First-principles data

potarite (PdHg) (P4/mmm)
functional: r2SCAN meta-GGA
near-Fermi-level density of states (DOS, window half-width ≈ 0.2 eV): 0.237 states/eV per atom
Fermi-surface average of vF: 10.42 10⁵ m/s

Pd2InSb(1 0 0) surface (Pmn21), 7.9 Å thick
functional: r2SCAN meta-GGA
near-Fermi-level density of states (DOS, window half-width ≈ 0.2 eV): 0.357 states/eV per atom

VPtNi(0 1 0) surface (Imm2), 7.3 Å thick
functional: DFT (PBE)
near-Fermi-level density of states (DOS, window half-width ≈ 0.2 eV): 1.324 states/eV per atom

anti-CdI2-type Ti2O(11-20) surface, 5.9 Å thick
functional: DFT (PBE)
near-Fermi-level density of states (DOS, window half-width ≈ 0.2 eV): 1.003 states/eV per atom

B20-type MnGe(0 0 1) surface, 9.5 Å thick
functional: DFT (PBE)
near-Fermi-level density of states (DOS, window half-width ≈ 0.2 eV): 0.686 states/eV per atom
spin polarization P close to the Fermi level: -15.77 %
maximum atom-resolved spin moment: 3.077 μB

Ru2N(11-20) surface (R-3m), 6.8 Å thick
functional: WC
near-Fermi-level density of states (DOS, window half-width ≈ 0.2 eV): 1.108 states/eV per atom

hcp Ru (P63/mmc)
functional: WC
near-Fermi-level density of states (DOS, window half-width ≈ 0.2 eV): 0.808 states/eV per atom
Fermi-surface average of vF: 6.703 10⁵ m/s

MoP2(0 1 0) surface (Cmc21), 5.6 Å thick
functional: r2SCAN meta-GGA
near-Fermi-level density of states (DOS, window half-width ≈ 0.2 eV): 0.493 states/eV per atom